Crystal  Symmetry  System  Functional  Remark  Result
α-aluminum oxide  R-3c  complex of a carbon substitutional on aluminum and the oxygen vacancy (C(Al)–V(O)), spin state with total moment 2 μB for defect charge -1 and 1 μB for defect charge -2  HISS  the same atoms are lower as another defect; it has rearranged away from the named sites; such values missed their lab check  structural relaxation energy of the q = -1 state from the atomic positions of the q = -2 state 1.89 eV; S_HR in charge state -1, from the geometry of charge state -2 24; effective phonon energy ħΩ in charge state -1, along the -1/-2 configuration coordinate 74 meV; structural relaxation energy of the q = -2 state from the atomic positions of the q = -1 state 1.91 eV; S_HR in charge state -2, from the geometry of charge state -1 25; effective phonon energy ħΩ in charge state -2, along the -1/-2 configuration coordinate 72 meV
bixbyite indium(III) oxide  -  selenium substitutional on oxygen (Se(O)), spin-polarized, total moment 1 μB at charge state +3 and 0 μB at charge state +2, not the lowest-energy structure but a metastable one at charge state +2  HISS  it has rearranged away from the named sites; one charge is never the lowest (negative U); such values missed their lab check  structural relaxation energy of the q = +3 state from the atomic positions of the q = +2 state 1.17 eV; S_HR in charge state +3, from the geometry of charge state +2 58; effective phonon energy ħΩ in charge state +3, along the +3/+2 configuration coordinate 17 meV; structural relaxation energy of the q = +2 state from the atomic positions of the q = +3 state 1.45 eV; S_HR in charge state +2, from the geometry of charge state +3 71; effective phonon energy ħΩ in charge state +2, along the +3/+2 configuration coordinate 18 meV
β-Si3N4  P63/m  Mg on Si's site next to Si on N's site, on the N site with 3 Si neighbours at a mean 1.73 Å, net spin 0 μB at charge +1 and 1 μB at charge 0  DD-r²SCAN  such values missed their lab check  structural relaxation energy of the q = +1 state from the atomic positions of the q = 0 state 0.99 eV; S_HR in charge state +1, from the geometry of charge state 0 22; effective phonon energy ħΩ in charge state +1, along the +1/0 configuration coordinate 38 meV; structural relaxation energy of the q = 0 state from the atomic positions of the q = +1 state 1.04 eV; S_HR in charge state 0, from the geometry of charge state +1 23; effective phonon energy ħΩ in charge state 0, along the +1/0 configuration coordinate 40 meV
hexagonal lanthana  -  fluorine substitutional on oxygen (F(O)), O sublattice position coordinated by 6 La atoms, mean separation 2.73 Å, total spin magnetization 1 μB (charge state 0), 0 μB (charge state -1), metastable state of the -1 defect  r2SCAN  one charge would lose its carrier to a band; from an extrapolated curve; such values missed their lab check  structural relaxation energy of the q = -1 state from the atomic positions of the q = 0 state 0.40 eV; S_HR in charge state -1, from the geometry of charge state 0 9.7
wurtzite zinc(II) oxide  -  ruthenium substitutional on zinc (Ru(Zn)), spin state with total moment 1 μB for defect charge +3 and 0 μB for defect charge +2  HISS  such values missed their lab check  structural relaxation energy of the q = +3 state from the atomic positions of the q = +2 state 0.87 eV; S_HR in charge state +3, from the geometry of charge state +2 24; effective phonon energy ħΩ in charge state +3, along the +3/+2 configuration coordinate 32 meV; structural relaxation energy of the q = +2 state from the atomic positions of the q = +3 state 0.97 eV; S_HR in charge state +2, from the geometry of charge state +3 25; effective phonon energy ħΩ in charge state +2, along the +3/+2 configuration coordinate 34 meV
diamond-cubic germanium  -  complex of a phosphorus substitutional and an antimony substitutional (P(Ge)–Sb(Ge)), spin state with total moment 0 μB for defect charge +2 and 1 μB for defect charge +1  HISS  one charge is never the lowest (negative U); the pair isn't bound at some charges; from an extrapolated curve; such values missed their lab check  structural relaxation energy of the q = +1 state from the atomic positions of the q = +2 state 0.21 eV; S_HR in charge state +1, from the geometry of charge state +2 13
HfZrO4  Pc  C on O's site next to interstitial H, on the O site with 2 Hf + 2 Zr neighbours at a mean 2.19 Å, net spin 1 μB at charge -2 and 0 μB at charge -3, in a metastable form at charge -2  r2SCAN  one charge is never the lowest (negative U); such values missed their lab check  structural relaxation energy of the q = -2 state from the atomic positions of the q = -3 state 0.88 eV; S_HR in charge state -2, from the geometry of charge state -3 23; effective phonon energy ħΩ in charge state -2, along the -2/-3 configuration coordinate 31 meV; structural relaxation energy of the q = -3 state from the atomic positions of the q = -2 state 0.92 eV; S_HR in charge state -3, from the geometry of charge state -2 23; effective phonon energy ħΩ in charge state -3, along the -2/-3 configuration coordinate 32 meV
β-gallium(III) oxide  -  complex of a calcium substitutional on gallium and the gallium vacancy (Ca(Ga)–V(Ga)), on two Ga sites with 4 and 6 O neighbours (mean bond lengths 1.84 and 2.00 Å, respectively), total moment 2 μB at q = +2 and 1 μB at q = +1, metastable geometry at q = +2 and +1  HISS  one charge is never the lowest (negative U); the same atoms are lower as another defect; may be a broken-symmetry spin state; such values missed their lab check  structural relaxation energy of the q = +2 state from the atomic positions of the q = +1 state 1.19 eV; S_HR in charge state +2, from the geometry of charge state +1 30; effective phonon energy ħΩ in charge state +2, along the +2/+1 configuration coordinate 34 meV; structural relaxation energy of the q = +1 state from the atomic positions of the q = +2 state 1.47 eV; S_HR in charge state +1, from the geometry of charge state +2 34; effective phonon energy ħΩ in charge state +1, along the +2/+1 configuration coordinate 39 meV